{"formula": "InGaZnO₄ (amorphous, quench rate = 270 K/ps)", "case": "O atom (bonded to 2 In, 1 Ga and 1 Zn; to 1 In, 1 Ga and 1 Zn without the defect; 3.88 Å from the defect) at an O vacancy (charge +2; the missing O was bonded to 2 In and 2 Zn; nearest metals Zn at 1.6 Å, Zn at 1.9 Å, In at 2.5 Å, In at 2.6 Å and Ga at 3.0 Å)", "xc": "LAK on r2SCAN geometries", "remark": "such values missed their lab check; a learned potential made the glass; includes a lasting rearrangement of the glass; the sign means little, as η is near 1", "¹⁷O QCC (C_Q) [MHz]": 2.87}
{"formula": "CaSi₂", "sg": "R-3m", "case": "calcium antisite on the silicon site (Ca_Si), site symmetry 3m, multiplicity 6, most stable structure found", "xc": "PBEsol + dilute-defect thermodynamics with r2SCAN vibrations", "remark": "not checked against measurements", "log₁₀ of the thermal-equilibrium defect concentration per lattice site at 400 °C at exact stoichiometry": -28.3, "base-10 logarithm of the equilibrium number of defects per lattice site at 400 °C in off-stoichiometric material with 0.2 at.% excess calcium": -13.5, "base-10 logarithm of the equilibrium number of defects per lattice site at 400 °C in off-stoichiometric material with 0.2 at.% excess silicon": -33.8}
{"formula": "hydroxylated (0001) surface of α-Al₂O₃ at a bridging OH coverage of 15.3 nm⁻²", "case": "band of the Al-O stretch of OH bonded to two Al (3 modes per cell) at the reacting site after the step O-H* + Hf(MeCp)2Me(OMe) → O-Hf(MeCp)2(OMe)* + CH4, cell covering 1.4 square nanometres", "xc": "GGA-PBEsol", "remark": "not checked against measurements; the product may have lower forms", "I_IR per cell (E ⊥ surface) [km/mol]": 88}
{"formula": "cubic Y2O3", "sg": "Ia-3", "case": "interstitial N", "xc": "HSE06", "shortest N–O separation, defect charge +3 [Å]": 1.26, "shortest N–O separation, defect charge +2 [Å]": 1.36, "shortest N–O separation, defect charge 0 [Å]": 1.35, "shortest N–O separation, defect charge -1 [Å]": 1.47}
{"formula": "an interstitial O2 molecule in amorphous In-Ga-Zn oxide (In:Ga:Zn = 1:1:4)", "case": "Fermi level at the conduction band minimum, against O2 gas", "xc": "HSE06 (relaxed in HSE06)", "remark": "a learned potential made the glass; not checked against measurements, and a related check on crystals missed; without dispersion", "formation energy SD over void-adjacent sites (net charge 0) [eV]": 0.31, "formation energy SD over void-adjacent sites (net charge -1) [eV]": 0.33, "formation energy SD over void-adjacent sites (net charge -2) [eV]": 0.22}
{"formula": "amorphous SiO2 with 4.1 F per nm²", "case": "aniline adsorbed, 1.45 nm² cell", "xc": "transition-state theory on optB88-vdW//r2SCAN+rVV10", "remark": "not checked against measurements; one patch of a glass that a learned potential made; the slab has a lower form", "molecular desorption activation energy from the local Arrhenius slope at 250 °C [eV]": 0.77, "log10 of the molecular desorption rate constant in s⁻¹ at 150 °C": 7.8, "log10 of the molecular desorption rate constant in s⁻¹ at 250 °C": 9.6, "log10 of the molecular desorption rate constant in s⁻¹ at 350 °C": 10.8, "log10 of the molecular desorption rate constant in s⁻¹ at 450 °C": 11.6}
{"formula": "wurtzite AlN doped with 41.7% Sc on the cation sites", "case": "(0001) layer biaxially strained by +3%, one Al₂₈Sc₂₀N₄₈ quasirandom cell, no configurational averaging", "xc": "GGA-PBEsol", "remark": "the same calculation in r2SCAN+rVV10 missed its lab check", "high-frequency relative permittivity ε_∞ perpendicular to c": 5.75, "high-frequency dielectric constant parallel to the c axis": 6.42}
{"formula": "atomic F adsorbed on bare cubic TaN(100), distorted", "case": "at an adsorbate coverage of 0.65 per square nanometre", "xc": "vdW-DF2", "remark": "the same calculation in r2SCAN+rVV10 missed its lab check; distant slab atoms move, so it may depend on the cell's size; the thin slab distorts; the surface is metastable, as it has a lower form", "E_ad (negative values indicate attraction to the surface) [eV]": -5.78, "E_ad referenced to 0.5 F₂ [eV]": -4.87}
{"formula": "bare Cu(111)", "case": "reaction HfCp(NMe2)3 → Hf(C5H5)(NMe2)2* + NMe2* (HfCp(NMe2)3 = (cyclopentadienyl)tris(dimethylamido)hafnium) at a full inhibitor layer of acetylacetone (enol) (bound by Hacac → C5H7O2* + ½ H2; 2.7 per nm²), less one molecule per cell,, 1.48 nm² cell, gas at 10 Pa", "xc": "transition-state theory on optB88-vdW//r2SCAN+rVV10", "remark": "not checked against measurements; an unconfirmed saddle; the inhibitors move aside, over an unknown barrier; the product can fall back, so it assumes a further step that takes 1 s; with estimated vibrations", "log10 of the net turnover frequency in s⁻¹ at 150 °C, neglecting competing reactions": -17.6, "log10 of the net turnover frequency in s⁻¹ at 250 °C, neglecting competing reactions": -17.5, "log10 of the net turnover frequency in s⁻¹ at 350 °C, neglecting competing reactions": -17.4}
{"formula": "a-InGaZnO (In:Ga:Zn = 2:1:1)", "case": "O atom (neighbours Ga at 1.91 Å (which has 5 O), In at 2.06 Å (5 O), In at 2.09 Å (5 O)), melt-quench model no. 1, without defects, 1 eV smearing, energy calibration from the experimental ZnO peak position", "xc": "r2SCAN with half a core hole", "remark": "not checked against measurements; a learned potential made the glass", "absolute height of the 1st of 4 peaks in the oxygen K-edge absorption spectrum [Mb]": 1.10, "σ_peak (O K-edge, 2nd of 4 peaks) [Mb]": 0.89, "σ_peak (O K-edge XAS, peak 3 of 4) [Mb]": 0.77, "O K-edge NEXAFS peak height (absolute cross section, 4th of 4 peaks) [Mb]": 0.48}
{"formula": "peroxide-type STH defect (q = +2) in a-In₂O₃", "case": "within a few Å of an O site at E_V, initial d(O–In) = 2.06, 2.15, 2.17 Å", "xc": "HISS", "remark": "a learned potential made the glass; not checked against measurements, and a related check on crystals missed; one site in one model", "(2+/0) transition level below the conduction band [eV]": 1.34, "(2+/0) transition level above the valence band [eV]": 1.50}
{"formula": "4H-SiC", "sg": "P6₃mc", "case": "fluorine-vacancy pair (F_C–V_C), 4H polytype, charge +2, spin 1/2, on the quasi-cubic site of C and the quasi-cubic site of C, about C1 symmetry, nucleus: Si with 3 C at 1.87 to 1.90 Å and 1 Si at 2.65 Å, with the most spin", "xc": "DD-PBE0 on HSE06 geometries", "Voronoi spin population of the atom [electrons]": 0.251}
{"formula": "clean Ge(001)-2x1", "case": "reaction AsH3(g) → AsH2* + H* (dissociative adsorption; AsH2 goes to the Si atom and H to the Ge atom) at the two atoms of one dimer (bare Ge and bare Si), cell cross-section 2.56 nm² parallel to the surface", "xc": "r2SCAN+rVV10", "ZPE(TS) − ZPE(adsorbed state) [eV]": -0.09, "ZPE correction to the apparent activation barrier, measured from the separated reactants [eV]": -0.02, "change in the pre-reaction adsorption energy on including ZPE [eV]": 0.07, "difference in zero-point energy between the product and the separated reactants (product minus reactants) [eV]": 0.05}
{"formula": "Pb-alloyed RP Sr₃Ti₂O₇ (2 Sr → Pb per 2 f.u.)", "case": "lowest arrangement found, stress-free, space group P-1, the ideal Ruddlesden-Popper cell's axes a ≤ b, single domain at 0 K and fixed strain", "xc": "GGA-PBEsol", "remark": "the same calculation in r2SCAN+rVV10 missed its lab check", "lowest principal value of the static dielectric constant κ": 58.1, "middle principal value of the diagonalised static permittivity tensor": 63.4, "maximum principal static relative permittivity": 196}
{"formula": "gaseous ScCl3(AsH3)", "case": "name: (arsine)trichloroscandium", "xc": "ωB97M-V//ωB97X-D3(BJ)", "chlorine 3p content of the orbital vacated by vertical electron removal [%]": 100, "RMS radius of the orbital vacated by vertical ionization [Å]": 2.5}
{"formula": "amorphous indium zinc oxide with an atomic In:Zn ratio of 1:1", "case": "Zn atom (bonded to 4 O; 3.54 Å from the defect) at an O vacancy (charge 0; the missing O was bonded to 2 In and 1 Zn; nearest metals In at 1.7 Å, Zn at 1.7 Å, In at 1.8 Å, Zn at 3.4 Å and Zn at 3.5 Å)", "xc": "LAK on r2SCAN geometries", "remark": "such values missed their lab check; a learned potential made the glass", "⁶⁷Zn C_Q [MHz]": 22.9}
{"formula": "Mo(cyclo[CCHCHCHCHCH])(CO)₃* on the Mo(110) surface", "xc": "rev-vdW-DF2", "shortest molybdenum-molybdenum bond from adsorbate to surface [Å]": 2.60, "nearest-neighbour C_ads–Mo_surf distance [Å]": 2.15, "nearest-neighbour O_ads–Mo_surf distance [Å]": 2.14, "maximum Mo–C bond distance in the adsorbate [Å]": 2.26, "largest C-C bond length inside the adsorbate [Å]": 1.46, "maximum C–O bond distance in the adsorbate [Å]": 1.36}
{"formula": "Co segregated to the coincidence interface between Mo(001) and TiN(001)", "case": "solute on the most open Mo site, one per 0.79 nm², 8:9 cell match, 45° rotation, TiN strain -0.7% and -0.7%", "xc": "r²SCAN", "remark": "not checked against measurements; an idealized interface, with no sites tried inside the TiN", "dopant or impurity segregation energy, bulk Mo substitutional site as zero (negative if trapped) [eV]": 0.27}
{"formula": "I⁺ elimination from SnFI₂⁺ in vacuum to yield SnFI", "xc": "ωB97M-V//ωB97X-D3(BJ)", "remark": "not checked against measurements", "dissociation energy D_0 [eV]": 2.86}
{"formula": "Lu-substituted AlN in the layered hexagonal phase, kept flat, with Lu at 50% cation-site occupancy", "case": "σ = 0, single SQS configuration, Al₂₄Lu₂₄N₄₈", "xc": "HSE06 on r2SCAN+rVV10 geometries", "remark": "not checked against measurements", "E_VBM − E_VBM(wurtzite), aligned at the anions [eV]": 1.19, "CBM relative to wurtzite CBM (aligned at the anions) [eV]": -0.58}
{"formula": "free-standing (010) slab of polar orthorhombic (Pca21) HfO₂ with 4 cation layers", "case": "polar axis: c, in-plane lattice: relaxed, reference area: as cut, adsorbates: none", "xc": "HSE06 on r2SCAN+rVV10 geometries", "remark": "not checked against measurements", "specific surface energy (mean of both faces) [J m⁻²]": 1.88, "excess energy over the monoclinic bulk crystal (space group P21/c) [meV per cation]": 844.0, "ΔE_bulk of the parent phase relative to the m-phase (P21/c) [meV per cation]": 72.4, "absolute vacuum-level difference between the two surfaces [eV]": 0.00}
{"formula": "pseudomorphic Au on Ir(110)", "xc": "r2SCAN+rVV10", "lattice mismatch strain with respect to the film's own fcc (110) (positive for a film in tension) [%]": -6.5}
{"formula": "*Hf(NH)Br₂ → *HfNBr₂ + *H on the Hf/N-terminated HfN(100) facet", "xc": "harmonic transition-state theory on rev-vdW-DF2", "remark": "this method missed its lab check on barriers; the program warned about an electronic state; the barrier may be too low, as DFT didn't follow the whole path", "log10 k_f(200 °C) in s⁻¹": 2.9, "log10 k_f(300 °C) in s⁻¹": 4.6, "log10 k_f(400 °C) in s⁻¹": 5.8, "log10 of the backward rate constant in site⁻¹ s⁻¹ at 300 °C and unit coverages": 4.5}
{"formula": "Ir(111), with a quarter layer of O in fcc hollows (2×2)", "case": "S atom (bonded to 2 O, and to O of the surface) of intact adsorbed SO2, coverage 0.98 per nm²", "xc": "PBEsol ΔSCF on r2SCAN+rVV10 geometries", "remark": "not checked against measurements; a bond of the surface opens", "ΔBE(S 2p3/2) vs. S bonded to 2 O in gas-phase SO₂, after adding the work function Φ of the adsorbate-free surface [eV]": -3.33}